Computed values

Formula	Space group	Case	Theory	Remark	Computed widest gap near the Fermi level [eV]
ordered In0.5Ga0.5P0.75As0.25	P1	Sn_Ga (site 3 of 4), 1/8 substitution	HSE06 hybrid DFT	doubtful	0.482